DFT results

Crystal; Space group; Functional; Elastic constant C11 [GPa]; Elastic constant C12 [GPa]; Elastic constant C13 [GPa]; Elastic constant C22 [GPa]; Elastic constant C23 [GPa]; Elastic constant C33 [GPa]
LaPtGaSi; Cmcm, No. 63; r²SCAN; 182; 76.2; 54.2; 191; 77.3; 200